Computed values

W(110) (clean surface), surface W atom (bonded to 10 W, and to Hf and I of the adsorbate; level with the adsorbate-free surface's top heavy atom; one of 4 alike) beside intact adsorbed HfI4, surface coverage 0.88 nm⁻² by r²SCAN+rVV10 (remark: partly dissociated, with a bond stretched by over 18%) => shortest W–W bond 2.68 angstrom, upper end of the W–W bond-length range 3.22 angstrom, surface–adsorbate W–Hf bond length 2.75 angstrom, surface–adsorbate W–I bond length 2.89 angstrom